DFT results

HSE06 on r²SCAN geometries predicts that SiGe (F-43m) with Sn replacing 3.12% of the Si atoms (7.3×10²⁰ cm⁻³) (non-SOC calculation, ordered alloy host at its undoped r2SCAN lattice constants, periodic neutral impurity array) (remark: not checked against measurements) has a number of free charge carriers in the host bands per impurity atom of 0.00, a theoretical intrinsic band gap of the host material of 1.091 eV and a theoretical E$_{g}$ between filled and empty bands (doped supercell, sampled k-points) of 1.055 eV.
DFT-r2SCAN gives a copper interstitial defect (Cu$_{i}$) in zinc blende BAs (net charge +1 e) a direction-independent on-site spring constant k of copper of 6.2 eV/Å².
RPBE-D3//r²SCAN+rVV10 predicts that hexafluorobutadiene adsorbed on hydroxylated monoclinic ZrO2(-111), with 4.5 bridging OH per nm² (coverage 0.75 × 10¹⁴ cm⁻², molecular state) (remark: not checked against measurements) has an E$_{ads}$ (negative for stable adsorption) of -0.55 eV.
rev-vdW-DF2 gives a coherently strained Nb film on a WS$_{2}$ monolayer (remark: the same calculation in r2SCAN+rVV10 missed its lab check on wetting; the program warned about an electronic state) an E$_{b}$ per atom at 1 ML vs. free atoms (positive = bound) of 5.44 eV.
r²SCAN-D4//ωB97X-D3(BJ) predicts that the gas-phase dissociative electron attachment e⁻ + Fe(C2Me2)(CO)3 → Fe(C2Me2)(CO)2⁻ + CO (C2Me2: 2-butyne) (remark: not checked against measurements; the double hybrid and the other functionals disagree) has a reaction threshold energy from thermochemistry at 0 K of 0.06 eV.
r²SCAN+rVV10 gives the previously adsorbate-free (110) face of rutile-structure SnO$_{2}$ loaded with 2.3 HCl per square nanometer (surface area of 1.29 nm² per cell) (remark: from a provisional projection; sensitive to the slab's thickness) a bond-averaged H-O ICOHP for added H atoms with O coordination number 1 of -9.04 eV and an average covalent bond order ICOBI between H and O for newly added H bonded to 1 O of 0.75.
RPBE//rev-vdW-DF2 gives CO adsorbed on Ni/Si-terminated NiSi(111) precovered with 5.2 Si per nm² (1.16 nm² cell) (remark: the same calculation in rev-vdW-DF2 missed its lab check on clean surfaces) an adsorption energy (negative values indicate binding) of -0.51 eV and a ΔE$_{ads}$ relative to the clean surface (positive = weaker adsorption) of 0.18 eV.
r²SCAN on r²SCAN+rVV10 geometries predicts that a t-ZrO$_{2}$ (101) slab in vacuum (P42/nmc, 6 cation layers) (hkl for a 3.6 × 3.6 × 5.2 Å cell, adsorbate-free, 2 Zr → La substitution + 1 O vacancy per 45 Å² cell, La in cation layer 1 from the surface) (remark: the same calculation in r2SCAN+rVV10 missed its lab check; the doped film is only metastable with the dopants in the middle) has a relative energy of La at this site vs. the film center (negative if more stable here) of -1.048 eV per La.
PBEsol on HSE06 geometries predicts that a copper substitutional on silicon (Cu$_{Si}$) in zinc blende Si$_{0.5}$Ge$_{0.5}$ (chemically ordered alloy, defect charge 0, total spin 1/2, approximate point group Cs) (remark: not the lowest state that a search found; not HSE06's ground state; probably depends on the cell's size; a mean over unlike nuclei or directions; sensitive to the k-mesh) has a net unpaired spin on all copper atoms combined of 0.13 electrons, a net unpaired spin on all germanium atoms combined of 0.51 electrons and a net unpaired spin on all silicon atoms combined of 0.35 electrons.
r²SCAN on r²SCAN+rVV10 geometries predicts that intact adsorbed Si(nPr)Cl3 on clean Mo(110) surface (adsorbate coverage of 0.89 per nm²) (remark: at best metastable, as a reacted form is lower) has a Φ_(surface+adsorbate) of 3.81 eV.
rev-vdW-DF2//r²SCAN+rVV10 predicts that SiH2Cl2 adsorbed on Ge(100)-(2×1), with one OH and one H on each dimer, and every OH on the same side of the row (coverage 0.78 per nm², intact) (remark: not checked against measurements; at best metastable, as a reacted form is lower in r2SCAN+rVV10) has an E$_{ads}$ (negative for stable adsorption) of -0.52 eV.
DFT-r2SCAN predicts that a Hf atom (bonded to 8 O at 2.09 to 2.38 Å; 3.0 Å into the amorphous HfO2 from the electrode's outer plane) in a stack of amorphous HfO$_{2}$ layer between (110)-oriented tungsten electrodes with an additional 6.2 oxygen atoms per square nanometre (remark: one small model of the interface; the stack has a lower, rebuilt form) has a ground-state Bader charge of Hf of 2.71 e and an increase in electron population on the core-hole atom from states within about 1 eV of the Fermi energy of 0.54.